DFT results

| Compound | Space group | Functional | Remark | Enthalpy of formation [eV atom⁻¹] |
|---|---|---|---|---|
| ScGaAl2As4 | No. 139 | LDA | doubtful: it includes the strain energy of another functional's geometry | -0.4 |
| Li4Pt2AgAl | No. 166 | PBE | doubtful: it includes the strain energy of another functional's geometry | -0.4 |
| Mo3CB2 | No. 38 | PBEsol | - | -0.1 |
| HfZrN2 | P-6m2 | PBE | - | -1.7 |